Computed values

* Ni₃PdGeSi₃ in Pm, neutral missing palladium atom (VPd), 32-atom supercell, elemental reference states: r2SCAN defect formation enthalpy ΔH_f 1.97 eV
* NaRaIrH6 in F-43m, (110) surface, 5.6 Å film: r2SCAN VBM depth below vacuum 4.54 eV
* CuSO3 in C2/m, Se substituting for O (2-fold site), 1 in 18: HISS (remark: doubtful) calculated largest spacing between adjacent energy levels near the Fermi level 3.123 eV
* Al₂GaB₂P₅ in Imm2: r2SCAN (remark: doubtful) CBM effective mass 0.35 m₀
* Zr₅Sb₃P in P6₃/mcm, neutral missing phosphorus atom (VP), 36-atom supercell, elemental reference states: mBEEF (remark: doubtful: it includes the strain energy of another functional's geometry) defect formation enthalpy ΔH_f 1.54 eV
* Y₃AsS₂ in P3̄m1: PET-OMAD-S (machine-learned potential) (remark: without LO-TO splitting) highest phonon wavenumber at q = 0 (without LO–TO splitting) 282 cm⁻¹
* Zr4TaNbSi4 in P4/m: PBEsol mean atomic volume 17.3 A^3/atom
* AgLiSb₂O₄ in Pm: SOGGA static k value 16.2
* Al₅Ag₃ in P4̄m2, zinc-on-silver substitution (ZnAg) (next to 4 Ag and 8 Al), on 1 of 12 sublattice sites: r²SCAN+SOC energy of substitution 0.09 eV
* YAgAl in P31m: LDA electronic DOS in a window of about ±0.4 eV centered on the Fermi energy 0.600 states/eV per atom
* Mo₂S₃Te in P2/m, two-dimensional structure, N = 3 layers: r²SCAN+D3(BJ) (remark: doubtful) conduction band minimum below the vacuum level 4.86 eV
* TiTa2B4 in Immm, Nb substituting for Ta, 1 in 10: PBEsol electronic DOS in a window of about ±0.4 eV centered on the Fermi energy 0.191 states/eV per atom
* Ta₂SnPtSe₈ in P3m1, neutral missing selenium atom (VSe) (site 7 of 8), 36-atom supercell, elemental reference states: PET-OMat-S (machine-learned potential) (remark: doubtful: it includes the strain energy of another functional's geometry) defect formation enthalpy ΔH_f 2.39 eV
* BiSn₅Sb₄ in Fmmm, indium-on-tin substitution (InSn) (next to 1 Bi and 5 Sb), on 1 of 15 sublattice sites: r2SCAN a-axis lattice constant 6.146 Å, b-axis length 6.190 Å, c 30.89 Å, mean dopant–neighbour distance over the 6 closest atoms 3.091 Å, ΔV_atom/V_atom -0.119 %
* VTiZrN₃ in P3m1, tantalum-on-zirconium substitution (Ta(Zr)), on 1 of 4 sublattice sites: r2SCAN (remark: doubtful: the cells may differ in a second way, such as a distortion that only some of them made, so their differences needn't come from the stated change) a-axis lattice constant 3.062 Å, c 7.404 Å, mean dopant–neighbour distance over the 6 closest atoms 2.217 Å, ΔV_atom/V_atom -0.572 %
* GeAs2Te4 in R-3m, Mn substituting for Ge, 1 in 4: r²SCAN+rVV10 (remark: doubtful) energy of substitution -0.98 eV
* Zn2ZrF8 in C2/m: PBEsol Voigt–Reuss–Hill shear modulus 24.18 GPa, Hill-averaged Young's modulus 65.09 GPa, Voigt-Reuss-Hill Poisson ratio ν_VRH 0.346, longitudinal wave speed c_L in a polycrystal 4.805 km/s, polycrystalline transverse sound velocity 2.333 km/s
* MnCa₂I₆ in R3̄, two-dimensional structure, 1 ML: optB88-vdW calculated electronic band gap 1.91 eV
* AlPd₂Y₃ in P4/mmm: PBEsol formation energy -0.72 eV per atom
* TaMo2S3Se3 in Cm: r²SCAN+D3(BJ) average layer-to-layer distance 6.236 Å
* Cu₂LuLaO₆ in R32: SevenNet-0 (machine-learned potential) (remark: doubtful: the cell and its end members may not have kept one structure) mixing enthalpy with respect to R3̄c LaCuO₃ and R3̄c LuCuO₃ 15.76 meV atom⁻¹
* (100)-oriented Ni₃La₂Si₂ surface in C2/m, film thickness 9.5 Å: LDA WF 2.68 eV
* Cu₂SrBaGe₆ in Amm2: PBEsol B_0 71 GPa
* Rh₃Ir₃Pu₂B₄ in P6/mmm: rVV10 electronic DOS in a window of about ±0.4 eV centered on the Fermi energy 0.951 states/eV per atom, electron spin polarization in an energy window around E_F 68.48 %, max. atomic spin moment m_s 4.928 Bohr magnetons